Simulation summary

reaction of adsorbed RhF₆ with adsorbed SiCl₃ to form adsorbed RhF₅ and SiCl₃F on silicon-terminated RhSi(011) (MnP-type structure with b < a < c) / rev-vdW-DF2 (remark: this method missed its lab check; no saddle, as the path falls straight to the products; further bonds break past the saddle) / activation energy along the proposed path, from separately adsorbed reactants 0.82 eV
Al(CH₃)₃(a) + RuF₅(a) → Al(CH₃)₃F(a) + RuF₄(a) on a Ru(0001) surface / RPBE//rev-vdW-DF2 (remark: a lower path, on which other bonds change too, may exist; no saddle, as the path falls straight to the products; further bonds break past the saddle) / activation energy along the proposed path, from separately adsorbed reactants 0.60 eV
RhCl₃* + Al* → RhCl₂* + AlCl* step on the (111) surface of Rh / RPBE//rev-vdW-DF2 (remark: no saddle, as the path falls straight to the products; the top lies below the separated reactants or products) / activation energy along the proposed path, from separately adsorbed reactants -0.29 eV
ALD surface step ScBr* + H* → Sc* + HBr* on the Al/Sc-terminated Al₃Sc(111) slab / r2SCAN+rVV10//rev-vdW-DF2 (remark: the same calculation in rev-vdW-DF2 missed its lab check; no saddle, and the path may rise further) / activation energy along the proposed path, from separately adsorbed reactants 3.28 eV
the reaction CH3OH* + O* → CH3O* + OH* on Mo(321) / r2SCAN+rVV10//rev-vdW-DF2 (remark: the same calculation in rev-vdW-DF2 missed its lab check; a lower minimum lies just before the saddle; no saddle was found on the path; the top lies below the separated reactants or products) / activation energy along the proposed path, from separately adsorbed reactants -0.05 eV
the reaction Ni(tmeda)Cl2* + SiH3* → Ni(tmeda)Cl* + SiH3Cl* on Ni/Si-terminated NiSi(111), tmeda: tetramethylethylenediamine / RPBE//rev-vdW-DF2 (remark: no saddle, as the path falls straight to the products; further bonds break past the saddle) / activation energy along the proposed path, from separately adsorbed reactants 1.11 eV
reaction of adsorbed HCl with adsorbed O to give adsorbed OH and adsorbed Cl on Si-terminated PtSi(011) (lattice constants b < a < c) / optB88-vdW//rev-vdW-DF2 (remark: the same calculation in rev-vdW-DF2 missed its lab check; the surface itself rearranges; no saddle, as the path falls straight to the products; the top lies below the separated reactants or products) / activation energy along the proposed path, from separately adsorbed reactants -0.25 eV
reaction Al(N(CH3)2)3* + Co(tmeda)Cl2* → Al(N(CH3)2)3Cl* + Co(tmeda)Cl* on Al/Co-terminated CoAl(110), tmeda: tetramethylethylenediamine / RPBE//rev-vdW-DF2 (remark: may include the slab's own magnetism; close to its periodic image, so may depend on the cell's size; the barrier may be far too high, as the path may not begin at the reactant's lowest pose; no saddle, as the path falls straight to the products) / activation energy along the proposed path, from separately adsorbed reactants 1.61 eV